Q: What does r2SCAN give for a Ga atom (bonded to 4 O; 3.38 Å from the defect) at an O vacancy with two H 4.0 and 5.8 Å away (charge +2; as one H on metal and a hydroxyl; the missing O was bonded to 3 Ga; the metals nearest to the vacant site are Ga at 2.1 Å, Ga at 2.2 Å, Ga at 2.6 Å, Ga at 2.8 Å and Ga at 3.0 Å) in amorphous In-Ga oxide (In:Ga = 1:5) (remark: not checked against measurements; a learned potential made the glass; includes a lasting rearrangement of the glass; without the cell's charged background, about 0.2 eV higher per unit of positive charge; with the core hole its sign may differ)?
A: The initial-state Ga 1s binding-energy shift (relative to its element's mean in the defect-free film) is -0.12 eV and the initial-state Ga 1s binding-energy shift (relative to the same atom without the defect) is 0.02 eV.

Task: estimate the r2SCAN result for a Ga atom (bonded to 4 O; 3.84 Å from the defect) at an O vacancy (charge 0; the missing O was bonded to 2 Ga and 1 Zn; nearest metals Zn at 1.3 Å, Ga at 1.5 Å, Ga at 2.9 Å, Ga at 3.2 Å and Ga at 3.3 Å) in amorphous In-Ga-Zn oxide (In:Ga:Zn = 1:4:1) (remark: not checked against measurements; a learned potential made the glass; with the core hole its sign may differ).
Answer: initial-state Ga 1s binding-energy shift (relative to its element's mean in the defect-free film) -0.05 eV and initial-state Ga 1s binding-energy shift (relative to the same atom without the defect) -0.40 eV